Calculated properties

Calculations on the reaction Mo(PhEt)2 → C16H19Mo* + H* (by C-H scission; Mo(PhEt)2 = bis(ethylbenzene)molybdenum) at a full inhibitor layer of pyridine (bound by pyridine → C5H4N* + ½ H2; 4.7 per nm²) on bare tungsten(110) (lateral cell area 1.48 nm², under 10 Pa of gas) with transition-state theory on r²SCAN+rVV10 (remark: not checked against measurements; a structure isn't fully relaxed; the inhibitors move aside, over an unknown barrier; with estimated vibrations) yield a log10 of the reactive uptake coefficient at 250 °C of -16.7.
With ωB97X-D3(BJ), we obtain for the protolytic elimination of HBr from MoO₂Br₂ + HI to form MoO₂BrI in the gas phase a new Mo–I bond length in the first product of 2.57 Å, a Mayer's bond order for the new molybdenum-iodine bond in the first-listed product of 1.13, a q_Hirshfeld(Mo) in product 1 of 0.79 e, a r(H–Br) for the bond formed in the second product of 1.42 Å and a Mayer bond order between the newly bonded H and Br atoms in the second product of 0.99.
With r²SCAN on r²SCAN+rVV10 geometries, we obtain for a free-standing Hf₀.₅Zr₀.₅O₂ slab (parent phase: monoclinic P21/c, orientation: (011), cation layers: 12) (Hf/Zr/Hf/Zr plane sequence, bare faces) (remark: not checked against measurements) a surface formation energy (mean of both faces) of 1.67 J/m^2, an energy above the bulk monoclinic (P21/c) polymorph of 325.5 meV per cation and a magnitude of the vacuum-level offset between the two faces of 0.02 eV.
Calculations on monoclinic (P21/c) Hf0.5Zr0.5O2 with Mg on 3.12% of the cation sites and compensating vacancies on 1.56% of the O sites (clamped to the polar phase's (111) plane at -2% biaxial strain, in its own lowest orientation, one quasi-random Zr16Hf15MgO63 cell) with HSE06 on r²SCAN+rVV10 geometries (remark: not checked against measurements; the monoclinic phase is strongly distorted) yield a calculated electronic band gap (counting any defect levels) of 5.53 eV.
Calculations on a Ga atom (neighbours O at 1.81, 1.83 and 1.94 Å; H at 1.58 Å; nearest metal Zn at 3.06 Å; 1.58 Å from the defect) at an O vacancy holding one H (charge -1; as H on metal; the missing O was bonded to 1 In, 1 Ga and 1 Zn; nearest metals Zn at 1.6 Å, Ga at 2.0 Å, In at 2.5 Å, Ga at 3.2 Å and Zn at 3.7 Å) in low-density amorphous InGaZnO₄ (4.75 g/cm³) with r²SCAN (remark: such values missed their lab check; a learned potential made the glass; metals trap two of the electrons, and in HSE06 such forms are almost never as stable as charge +1) yield a C_Q (e²qQ/h) of ⁷¹Ga of 22.5 MHz and a ηQ of 0.56.
With scalar-relativistic CCSD(T), we obtain for an isolated neutral Ti–Bi atom pair (lowest-energy electronic solution found, vs. two non-interacting atoms) (remark: not checked against measurements) an interaction energy ΔE_int at 0.45 Å of 3328.4 eV, an interaction energy ΔE_int at 0.5 Å of 2432.0 eV, an interaction energy ΔE_int at 0.6 Å of 1360.9 eV, an interaction energy ΔE_int at 0.7 Å of 786.4 eV, an interaction energy ΔE_int at 0.8 Å of 478.1 eV and an interaction energy ΔE_int at 0.9 Å of 304.9 eV.
With detailed balance with unit sticking on rev-vdW-DF2, we obtain for HN(CH3)2 adsorbed on Mo(111) (remark: this method missed its lab check on binding energies) a base-10 logarithm of the desorption rate constant in s⁻¹ at 200 °C of 3.2, a base-10 logarithm of the desorption rate constant in s⁻¹ at 300 °C of 5.4 and a base-10 logarithm of the desorption rate constant in s⁻¹ at 400 °C of 6.9.
With HSE, we obtain for Cu substituting for Al in alpha-Al₂O₃ (space group R3̄c) (charge +1, spin 1/2, about C1 symmetry, nucleus: O with 3 Al at 1.87 to 1.99 Å and 1 Cu at 1.96 Å, 1.96 Å from the atom with the most spin) a smallest-magnitude principal value of the ¹⁷O hyperfine tensor of -11.7 MHz, a principal component of A(¹⁷O) with the second-largest magnitude of -11.9 MHz, a ¹⁷O principal hyperfine coupling constant (largest in magnitude) of -75.1 MHz and a core-polarization contribution to the ¹⁷O isotropic hyperfine coupling constant of 16.9 MHz.
Calculations on an unsupported 0.44-nm-thick nanosheet with (0001) faces, made of hexagonal TaSi₂ (space group P6₂22) (2 atomic layers thick, [101̄0] transport direction, T = 300 K) with r²SCAN (remark: not checked against measurements) yield a ballistic conductance per unit width at E − EF = -0.2 eV of 3.76 G₀/nm, a ballistic conductance per unit width at E − EF = -0.1 eV of 4.44 G₀/nm, a ballistic conductance per unit width at E − EF = +0.1 eV of 4.29 G₀/nm and a ballistic conductance per unit width at E − EF = +0.2 eV of 3.55 G₀/nm.
With rev-vdW-DF2, we obtain for the reaction SiH3OC(CH3)(CHC(CH3)(O))* → acac* + SiH3* on Si-terminated CoSi2(111) (acac: acetylacetonate) (remark: not checked against measurements; a lower, chelated state may have been missed) a ΔrE for separately adsorbed species of -0.55 eV.
With LAK on r²SCAN geometries, we obtain for a Zn atom (bonded to 4 O; 3.78 Å from the defect) at an O vacancy holding one H (charge +1; as H on metal; the missing O was bonded to 1 In, 1 Ga and 1 Zn; nearest metals Zn at 1.7 Å, In at 2.1 Å, Ga at 2.5 Å, Ga at 3.0 Å and Zn at 3.6 Å) in amorphous InGaZnO_x (In/Ga/Zn molar ratio 2/1/1) (remark: such values missed their lab check; a learned potential made the glass; includes a lasting rearrangement of the glass) a ⁶⁷Zn quadrupole coupling constant (C_Q) of -20.3 MHz.
Calculations on the gas-phase dissociation dmae⁺ (rearranged) → (CH3)2NCH2CH2 + O⁺ (parent molecule: 2-dimethylaminoethoxyl radical) with ωB97M-V//ωB97X-D3(BJ) (remark: not checked against measurements; unsure, as CCSD(T) disagrees) yield an energy of dissociation at 0 K of 12.99 eV.
With r²SCAN, we obtain for Ag migration by the vacancy mechanism in RuAl (space group Pm-3m) (on Al's site, paired with a vacancy of Al) (remark: this method missed its lab check; a structure wasn't relaxed in its final electronic state; a lower, disordered structure isn't counted; an upper bound; the vacancy wasn't relaxed in its final electronic state) an activation energy of diffusion at a fixed vacancy concentration of 2.96 eV.
Calculations on the 16 O atoms (those within 4 Å of the defect) at an O vacancy holding one H (charge -1; as H on metal; the missing O was bonded to 4 In; nearest metals Ga at 1.6 Å, In at 2.2 Å, In at 2.3 Å, In at 2.6 Å and In at 3.7 Å) in amorphous ternary oxide containing indium and gallium in a mole ratio of 3 to 1 with r²SCAN (remark: not checked against measurements; a learned potential made the glass; it may ionize in a larger cell; metals trap two of the electrons, and in HSE06 such forms are almost never as stable as charge +1; without the cell's charged background, about 0.2 eV higher per unit of positive charge) yield a mean initial-state O 1s core-level shift (CLS) in binding energy vs. the same atoms without the defect of -0.01 eV.
With PBEsol + Boltzmann transport with a constant mean free path, we obtain for Mg2Ga (space group P-62c) (r2SCAN structure) (remark: the same calculation in r2SCAN missed its lab check) an apparent carrier conc. n_Hall at 295 K (from magnitude of avg. RH) of 6.84 ×10²² cm⁻³ and a Hall mobility per nm of mean free path at 295 K of 0.529 cm²/Vs.
Calculations on adsorbed C2 on Sc–Si-terminated ScSi(010) (lattice constants ordered c < a < b) with optB88-vdW//rev-vdW-DF2 (remark: the same calculation in rev-vdW-DF2 missed its lab check) yield a formation energy w.r.t. CH₄(g) + H₂(g) of 3.09 eV.